Simulation summary

Crystal, Case, Method, Remark, Result
a-InGaZnO4 (cooling rate 270 K/ps), "O atom (bonded to 1 In, 1 Ga and 1 Zn; 2.58 Å from the defect) at interstitial H (charge -1; as H on metal; nearest metals Zn at 1.6 Å, In at 1.8 Å, Zn at 3.0 Å, Ga at 3.2 Å and In at 3.3 Å)", DFT-r2SCAN, such values missed their lab check; a learned potential made the glass; usually not the lowest form at this charge; includes a lasting rearrangement of the glass, C_Q (e²qQ/h) of ¹⁷O 5.45 MHz; asymmetry parameter of the nuclear quadrupole interaction 0.15
amorphous In-Ga-Zn oxide (In:Ga:Zn = 4:2:3), "O atom (bonded to 1 In, 2 Ga and 1 Zn; 2.84 Å from the defect) at an O vacancy holding two H (charge +2; as one H on metal and a hydroxyl; the missing O was bonded to 2 In and 2 Ga; nearest metals Ga at 1.8 Å, Ga at 2.2 Å, In at 2.4 Å, In at 2.5 Å and Zn at 3.5 Å)", HSE06 on r²SCAN geometries, such values missed their lab check; a learned potential made the glass, C_Q (e²qQ/h) of ¹⁷O -3.10 MHz
amorphous In2O3, "O atom (bonded to 4 In; 3.35 Å from the defect) at interstitial H (charge +1; as a hydroxyl; nearest metals In at 2.6 Å, In at 2.6 Å, In at 2.6 Å, In at 3.1 Å and In at 3.5 Å)", HSE06 on r²SCAN geometries, such values missed their lab check; a learned potential made the glass, C_Q (e²qQ/h) of ¹⁷O 2.22 MHz
non-crystalline In–Ga–Zn oxide with [In]:[Ga]:[Zn] = 1:3:2, "O atom (bonded to 1 In, 2 Ga and 1 Zn; to 1 In, 1 Ga and 2 Zn without the defect; 3.84 Å from the defect) at interstitial H (charge -1; as H on metal; nearest metals Ga at 1.6 Å, Ga at 2.4 Å, Zn at 2.4 Å, Ga at 2.8 Å and Zn at 2.9 Å)", LAK on r²SCAN geometries, such values missed their lab check; a learned potential made the glass; usually not the lowest form at this charge; includes a lasting rearrangement of the glass, C_Q (e²qQ/h) of ¹⁷O -1.56 MHz
non-crystalline In–Ga–Zn oxide with [In]:[Ga]:[Zn] = 2:1:2, "O atom (neighbours Ga at 1.87 Å (which has 4 O), Zn at 2.07 Å (5 O), Zn at 2.10 Å (4 O), In at 2.36 Å (5 O); 3.22 Å from the defect) at an O vacancy holding two H (charge 0; as two H on metals; the missing O was bonded to 3 In and 1 Ga; nearest metals Ga at 1.9 Å, In at 2.3 Å, In at 2.6 Å, In at 2.6 Å and Ga at 3.3 Å)", LAK on r²SCAN geometries, such values missed their lab check; a learned potential made the glass, C_Q (e²qQ/h) of ¹⁷O 3.15 MHz; asymmetry parameter of the nuclear quadrupole interaction 0.58
amorphous In-Ga-Zn oxide (In:Ga:Zn = 1:3:6), "O atom (bonded to 2 Ga and 2 Zn; 2.80 Å from the defect) at an O vacancy holding two H (charge 0; as two H on metals; the missing O was bonded to 1 Ga and 3 Zn; nearest metals Ga at 1.9 Å, Zn at 2.0 Å, Zn at 2.0 Å, Zn at 2.3 Å and Ga at 3.4 Å)", DFT-r2SCAN, "such values missed their lab check; a learned potential made the glass; the sign means little, as η is near 1", C_Q (e²qQ/h) of ¹⁷O 2.72 MHz; asymmetry parameter of the nuclear quadrupole interaction 0.99
amorphous ternary oxide containing gallium and zinc in a mole ratio of 1 to 5, "O atom (bonded to 4 Zn; 3.87 Å from the defect) at an O vacancy holding two H (charge +2; as one H on metal and a hydroxyl; the missing O was bonded to 2 Ga and 1 Zn; nearest metals Ga at 1.4 Å, Zn at 1.9 Å, Ga at 2.3 Å, Zn at 3.6 Å and Zn at 3.6 Å)", HSE06 on r²SCAN geometries, such values missed their lab check; a learned potential made the glass; includes a lasting rearrangement of the glass, C_Q (e²qQ/h) of ¹⁷O 3.55 MHz
non-crystalline In–Ga–Zn oxide with [In]:[Ga]:[Zn] = 10:1:1, "O atom (bonded to 2 In, 1 Ga and 1 Zn; 3.63 Å from the defect) at an O vacancy holding two H (charge +2; as one H on metal and a hydroxyl; the missing O was bonded to 2 In, 1 Ga and 1 Zn; nearest metals In at 2.1 Å, Zn at 2.2 Å, In at 2.2 Å, Ga at 2.4 Å and Ga at 3.7 Å)", DFT-r2SCAN, such values missed their lab check; a learned potential made the glass, C_Q (e²qQ/h) of ¹⁷O 2.90 MHz; asymmetry parameter of the nuclear quadrupole interaction 0.39
amorphous ternary oxide containing indium and gallium in a mole ratio of 2 to 1, "O atom (bonded to 3 In and 1 Ga; 3.91 Å from the defect) at interstitial H (charge -1; as a hydroxyl; nearest metals In at 2.4 Å, In at 2.6 Å, In at 2.7 Å, In at 2.8 Å and Ga at 3.1 Å)", LAK on r²SCAN geometries, "such values missed their lab check; a learned potential made the glass; metals trap two of the electrons, and in HSE06 such forms are almost never as stable as charge +1; the sign means little, as η is near 1", C_Q (e²qQ/h) of ¹⁷O -1.04 MHz
amorphous ternary oxide containing gallium and zinc in a mole ratio of 5 to 1, "O atom (bonded to 2 Ga and 1 Zn; 2.30 Å from the defect) at interstitial H (charge -1; as a hydroxyl; nearest metals Zn at 2.4 Å, Ga at 2.4 Å, Ga at 2.9 Å, Ga at 3.1 Å and Ga at 3.6 Å)", HSE06 on r²SCAN geometries, "such values missed their lab check; a learned potential made the glass; metals trap two of the electrons, and in HSE06 such forms are almost never as stable as charge +1; includes a lasting rearrangement of the glass", C_Q (e²qQ/h) of ¹⁷O 4.23 MHz
amorphous ternary oxide containing indium and gallium in a mole ratio of 3 to 1, "O atom (bonded to 1 In and 2 Ga at 1.87 to 2.35 Å), defect-free, quenched sample 1", DFT-r2SCAN, such values missed their lab check; a learned potential made the glass, C_Q (e²qQ/h) of ¹⁷O 4.56 MHz; asymmetry parameter of the nuclear quadrupole interaction 0.49
amorphous ternary oxide containing indium and zinc in a mole ratio of 5 to 1, "O atom (bonded to 4 In; 3.87 Å from the defect) at interstitial H (charge +1; as a hydroxyl; nearest metals In at 2.6 Å, In at 2.7 Å, In at 2.7 Å, In at 2.8 Å and In at 3.0 Å)", DFT-r2SCAN, such values missed their lab check; a learned potential made the glass, C_Q (e²qQ/h) of ¹⁷O 3.02 MHz; asymmetry parameter of the nuclear quadrupole interaction 0.57